ZnP₂O₆ (C2) by G0W0 with the Bethe-Salpeter equation (from r2SCAN) -> lowest zero-momentum exciton energy E_X (G0W0/BSE) 7.69 eV, calculated exciton binding energy included in the optical gap 1.09 eV